compound	symmetry	system	theory	remark	result
cubic diamond (C)	-	point defect Mo_C, 1 × 10²⁰ cm⁻³ defects in the -1 charge state, 1 unpaired electron each, excluding scattering by free carriers	r²SCAN + T-matrix and Boltzmann transport	this method missed its lab check on dopants that give free carriers; leaves out scattering by the defect's spin or reorientation; rough, as its electronic state depends on the k-points; the force constants are rough	lattice thermal conductivity (T = 300 K, boundary mean free path Λ_b = 20 nm) 60.6 W/m·K; lattice thermal conductivity (T = 300 K, boundary mean free path Λ_b = 100 nm) 157 W/m·K; lattice thermal conductivity (T = 300 K, boundary mean free path Λ_b = 1000 nm) 282 W/m·K
zinc-blende GaSb	F-43m	B on Sb's site, charge -2, no free-carrier scattering, 1e20 defects/cm³	PBEsol (partly with r²SCAN force constants) + T-matrix and Boltzmann transport	the same calculation in r2SCAN missed its lab check on dopants that give free carriers; the defect's scattering is probably a little low; the host's gap nearly or wholly closes in this functional	lattice thermal conductivity at 300 K with defect scattering from force-constant changes only 22.2 W/m·K
wurtzite GaN	P6_3mc, no. 186	point defect Fe_Ga, 1×10^20 uncharged defects per cm³, each with 5 unpaired electrons, mean over directions	r²SCAN + T-matrix and Boltzmann transport	this method missed its lab check; leaves out scattering by the defect's spin or reorientation	lattice thermal conductivity (T = 300 K, boundary mean free path Λ_b = 20 nm) 20.7 W/m·K; lattice thermal conductivity (T = 300 K, boundary mean free path Λ_b = 100 nm) 57.6 W/m·K; lattice thermal conductivity (T = 300 K, boundary mean free path Λ_b = 1000 nm) 132 W/m·K
4H-SiC	-	point defect Zn_C, 4H polytype, hexagonal carbon site, q = +1, 3 unpaired spins, without phonon-carrier scattering, orientation-averaged	r²SCAN + T-matrix and Boltzmann transport	this method missed its lab check on dopants that give free carriers; the defect's scattering is probably a little low; leaves out scattering by the defect's spin or reorientation; rough, as it's largely extrapolated to long waves	κ_lat(300 K) at a defect concentration of 1×10²¹ cm⁻³ 64.4 W/m·K
monoclinic HfO2	-	orientationally averaged	r²SCAN + Boltzmann transport (3- and 4-phonon scattering)	not checked against measurements; the host's anharmonic force constants fit less well than usual	κ_ph at 300 K for monoisotopic material 13.1 W/m·K
zinc-blende AlP	-	point defect F_P, uncharged, F shifted off its lattice site, akin to an interstitial next to a vacancy, 1E20 defects per cm³	HSE06 (partly with r²SCAN force constants) + T-matrix and Boltzmann transport	the same calculation in r2SCAN missed its lab check	κ_lat at 300 K with the defects modeled as pure mass disorder 97.6 W/m·K; lattice thermal conductivity at 300 K with defect scattering from force-constant changes only 41.5 W/m·K
alpha-Al2O3	R-3c, no. 167	point defect Au_Al, off-centre Au configuration, q = -2, n_def = 1 × 10^20 cm^-3, phonon–electron scattering omitted, directional avg.	r²SCAN + T-matrix and Boltzmann transport	this method missed its lab check on dopants that give free carriers; the defect's scattering is probably a little low	lattice thermal conductivity (T = 300 K, boundary mean free path Λ_b = 20 nm) 10.3 W/m·K; lattice thermal conductivity (T = 300 K, boundary mean free path Λ_b = 100 nm) 15.7 W/m·K; lattice thermal conductivity (T = 300 K, boundary mean free path Λ_b = 1000 nm) 20.8 W/m·K
zinc-blende InP	F-43m	interstitial B, charge +1, no free-carrier scattering	PBEsol (partly with r²SCAN force constants) + T-matrix and Boltzmann transport	the same calculation in r2SCAN missed its lab check on dopants that give free carriers; the defect's scattering is probably a little low	lattice thermal conductivity κ_L (300 K, 1e17 defects/cm³) 49.8 W/m·K; κ_lat(300 K) at a defect concentration of 1×10¹⁸ cm⁻³ 44.7 W/m·K; phonon thermal conductivity at 300 K and a defect density of 1 × 10¹⁹ cm⁻³ 32.0 W/m·K; lattice thermal conductivity at 300 K for a defect concentration of 1 × 10²⁰ cm⁻³ 17.2 W/m·K; κ_lat(300 K) at a defect concentration of 1×10²¹ cm⁻³ 8.18 W/m·K
beta-Ga2O3	C2/m, no. 12	point defect W_Ga, octahedrally coordinated Ga site, q = +3, defect density 1e20 cm⁻³, without phonon-carrier scattering, orientation-averaged	HSE06 (partly with r²SCAN force constants) + T-matrix and Boltzmann transport	the same calculation in r2SCAN missed its lab check on dopants that give free carriers; the defect's scattering is probably a little low; the change in the bonds probably reaches beyond the atoms calculated	lattice thermal conductivity (T = 300 K, boundary mean free path Λ_b = 20 nm) 4.28 W/m·K; lattice thermal conductivity (T = 300 K, boundary mean free path Λ_b = 100 nm) 5.80 W/m·K; lattice thermal conductivity (T = 300 K, boundary mean free path Λ_b = 1000 nm) 7.72 W/m·K
ZnInGaO4	R3m	Zr on In's site, ordered model, charge +1, no free-carrier scattering, 1e20 defects/cm³, averaged over directions	HSE06 (partly with r²SCAN force constants) + T-matrix and Boltzmann transport	the same calculation in r2SCAN missed its lab check on dopants that give free carriers; the defect's scattering is probably a little low; the change in the bonds probably reaches beyond the atoms calculated; the real, disordered material conducts heat much less well	lattice thermal conductivity at 300 K with defect scattering from force-constant changes only 23.6 W/m·K
cubic InAs	F-43m, no. 216	point defect Li_i, q = +1, defect density 1×10²⁰ cm⁻³, without phonon-carrier scattering	r²SCAN + T-matrix and Boltzmann transport	this method missed its lab check on dopants that give free carriers; the defect's scattering is probably a little low; the host's gap nearly or wholly closes in this functional	lattice thermal conductivity (T = 300 K, boundary mean free path Λ_b = 20 nm) 2.91 W/m·K; lattice thermal conductivity (T = 300 K, boundary mean free path Λ_b = 100 nm) 6.30 W/m·K; lattice thermal conductivity (T = 300 K, boundary mean free path Λ_b = 1000 nm) 13.0 W/m·K
zinc-blende BAs	-	point defect Sb_B, q = +2, defect density 1×10²⁰ cm⁻³, without phonon-carrier scattering	PBEsol (partly with r²SCAN force constants) + T-matrix and Boltzmann transport	the same calculation in r2SCAN missed its lab check on dopants that give free carriers; from a small supercell, whose images affect the defect strongly	κ_lat at 300 K with the defects modeled as pure mass disorder 146 W/m·K; lattice thermal conductivity at 300 K with defect scattering from force-constant changes only 197 W/m·K
zinc-blende GeSi	F-43m	interstitial B, ordered model, charge +1, no free-carrier scattering, 1e20 defects/cm³	PBEsol (partly with r²SCAN force constants) + T-matrix and Boltzmann transport	the same calculation in r2SCAN missed its lab check on dopants that give free carriers; from a small supercell, whose images affect the defect strongly; the real, disordered material conducts heat much less well	lattice thermal conductivity at 300 K with defect scattering from force-constant changes only (defect mass neglected) 71.4 W/m·K
alpha-Ge	-	point defect O_Ge, charge state -2, off-site O (interstitial–vacancy-like), free-carrier scattering neglected, defect concentration 1×10²⁰ cm⁻³	HSE06 (partly with r²SCAN force constants) + T-matrix and Boltzmann transport	the same calculation in r2SCAN missed its lab check on dopants that give free carriers; rough, as its electronic state depends on the k-points; rough, as an atom is too loosely held to be harmonic; rough, as it relaxed to another structure than r2SCAN's; that move may be an artifact of one k-point	lattice thermal conductivity (T = 300 K, boundary mean free path Λ_b = 20 nm) 5.56 W/m·K; lattice thermal conductivity (T = 300 K, boundary mean free path Λ_b = 100 nm) 8.93 W/m·K; lattice thermal conductivity (T = 300 K, boundary mean free path Λ_b = 1000 nm) 13.1 W/m·K
rock-salt MgO	-	point defect Ce_Mg, charge state +2, free-carrier scattering neglected	HSE06 (partly with r²SCAN force constants) + T-matrix and Boltzmann transport	the same calculation in r2SCAN missed its lab check on dopants that give free carriers; the defect's scattering is probably a little low	lattice thermal conductivity κ_L (300 K, 1e17 defects/cm³) 54.8 W/m·K; κ_lat(300 K) at a defect concentration of 1×10¹⁸ cm⁻³ 54.4 W/m·K; phonon thermal conductivity at 300 K and a defect density of 1 × 10¹⁹ cm⁻³ 50.8 W/m·K; lattice thermal conductivity at 300 K for a defect concentration of 1 × 10²⁰ cm⁻³ 35.1 W/m·K; κ_lat(300 K) at a defect concentration of 1×10²¹ cm⁻³ 13.7 W/m·K
beta-Si3N4	P6_3/m, no. 176	point defect B_Si, -1 charge state, 1 × 10²⁰ defects per cm³, excluding scattering by free carriers, isotropic average	HSE06 (partly with r²SCAN force constants) + T-matrix and Boltzmann transport	the same calculation in r2SCAN missed its lab check on dopants that give free carriers; the defect's scattering is probably a little low; this method makes the pure crystal's conductivity far too high	lattice thermal conductivity (T = 300 K, boundary mean free path Λ_b = 20 nm) 22.5 W/m·K; lattice thermal conductivity (T = 300 K, boundary mean free path Λ_b = 100 nm) 55.0 W/m·K; lattice thermal conductivity (T = 300 K, boundary mean free path Λ_b = 1000 nm) 115 W/m·K
wurtzite ZnO	P6_3mc, no. 186	point defect Li_Zn, -1 charge state, 1 × 10²⁰ defects per cm³, excluding scattering by free carriers, isotropic average	PBEsol (partly with r²SCAN force constants) + T-matrix and Boltzmann transport	the same calculation in r2SCAN missed its lab check on dopants that give free carriers; the defect's scattering is probably a little low	lattice thermal conductivity at 300 K with defect scattering from force-constant changes only 41.4 W/m·K
baddeleyite (ZrO2)	-	point defect B_Zr, orientationally averaged, -1 charge state, B displaced on relaxation into an interstitial–vacancy-like pair, without phonon–carrier scattering	r²SCAN + T-matrix and Boltzmann transport	this method missed its lab check on dopants that give free carriers; the defect's scattering is probably a little low; the host's anharmonic force constants fit less well than usual	lattice thermal conductivity κ_L (300 K, 1e17 defects/cm³) 10.8 W/m·K; κ_lat(300 K) at a defect concentration of 1×10¹⁸ cm⁻³ 10.7 W/m·K; phonon thermal conductivity at 300 K and a defect density of 1 × 10¹⁹ cm⁻³ 10.4 W/m·K; lattice thermal conductivity at 300 K for a defect concentration of 1 × 10²⁰ cm⁻³ 8.36 W/m·K; κ_lat(300 K) at a defect concentration of 1×10²¹ cm⁻³ 4.21 W/m·K
cubic GaAs	-	point defect Au_Ga, q = -2, defect density 1×10²⁰ cm⁻³, without phonon-carrier scattering	PBEsol (partly with r²SCAN force constants) + T-matrix and Boltzmann transport	the same calculation in r2SCAN missed its lab check on dopants that give free carriers; the defect's scattering is probably a little low; from a small supercell, whose images affect the defect strongly	lattice thermal conductivity at 300 K with defect scattering from force-constant changes only 23.6 W/m·K
BN	F-43m, no. 216	point defect Be_B, q = -1, defect density 1×10²⁰ cm⁻³, without phonon-carrier scattering	PBEsol (partly with r²SCAN force constants) + T-matrix and Boltzmann transport	the same calculation in r2SCAN missed its lab check on dopants that give free carriers	κ_lat at 300 K with the defects modeled as pure mass disorder 863 W/m·K
wurtzite BeO	P6_3mc, no. 186	V_O, charge state 0, defect concentration 1×10²⁰ cm⁻³, orientational average	r²SCAN + T-matrix and Boltzmann transport	this method missed its lab check; a lower structure may have been missed; this charge state may not be the stable one	lattice thermal conductivity (T = 300 K, boundary mean free path Λ_b = 20 nm) 47.3 W/m·K; lattice thermal conductivity (T = 300 K, boundary mean free path Λ_b = 100 nm) 109 W/m·K; lattice thermal conductivity (T = 300 K, boundary mean free path Λ_b = 1000 nm) 182 W/m·K
wurtzite AlN	-	point defect P_Al, charge state 0, defect concentration 1×10²⁰ cm⁻³, orientational average	HSE06 (partly with r²SCAN force constants) + T-matrix and Boltzmann transport	the same calculation in r2SCAN missed its lab check	κ_lat at 300 K with the defects modeled as pure mass disorder 334 W/m·K; lattice thermal conductivity at 300 K with defect scattering from force-constant changes only 140 W/m·K
zinc-blende GaP	F-43m, no. 216	point defect H_P, off-centre H configuration, q = +2, n_def = 1 × 10^20 cm^-3, phonon–electron scattering omitted	PBEsol (partly with r²SCAN force constants) + T-matrix and Boltzmann transport	the same calculation in r2SCAN missed its lab check on dopants that give free carriers; rough, as an atom is too loosely held to be harmonic	κ_lat at 300 K with the defects modeled as pure mass disorder 83.8 W/m·K
bixbyite In2O3	-	V_In, In position of site symmetry S6, defect charge -3, electron-phonon scattering not included	PBEsol (partly with r²SCAN force constants) + T-matrix and Boltzmann transport	the same calculation in r2SCAN missed its lab check on dopants that give free carriers; the defect's scattering is probably a little low; a lower structure may have been missed; this charge state may not be the stable one	lattice thermal conductivity κ_L (300 K, 1e17 defects/cm³) 12.8 W/m·K; κ_lat(300 K) at a defect concentration of 1×10¹⁸ cm⁻³ 12.7 W/m·K; phonon thermal conductivity at 300 K and a defect density of 1 × 10¹⁹ cm⁻³ 12.0 W/m·K; lattice thermal conductivity at 300 K for a defect concentration of 1 × 10²⁰ cm⁻³ 8.75 W/m·K
rutile GeO2	-	point defect F_O, +1 charge state, 1 × 10²⁰ defects per cm³, excluding scattering by free carriers, isotropic average	HSE06 (partly with r²SCAN force constants) + T-matrix and Boltzmann transport	the same calculation in r2SCAN missed its lab check on dopants that give free carriers; the defect's scattering is probably a little low	lattice thermal conductivity at 300 K with defect scattering from force-constant changes only 48.3 W/m·K